First-principles data

compound, space group, case, method, remark, result
diamond cubic Si, Fd-3m, "Sb on Si's site next to interstitial C, charge +2, spin 1/2, about Cs symmetry, nucleus: Sb with 4 Si at 2.57 to 2.68 Å, part of the defect, 3.86 Å from the atom with the most spin", r²SCAN on HSE06 geometries, -, C_Q(¹²¹Sb) -44.4 MHz; Voronoi spin population of the atom 0.000 electrons
SrZn11, "I41/amd, #141", r²SCAN geometry, PBEsol + Boltzmann transport with a constant mean free path, not checked against measurements, "transverse orbital magnetoresistance Δρ/ρ at Bλ = 100 T nm (averaged over three axes) 3.5 %; transverse orbital magnetoresistance Δρ/ρ at Bλ = 1000 T nm (averaged over three axes) 63 %; longitudinal orbital magnetoresistance Δρ/ρ at Bℓ = 100 T nm, averaged over three axes 1.7 %; longitudinal orbital magnetoresistance Δρ/ρ at Bℓ = 1000 T nm, averaged over three axes 19 %"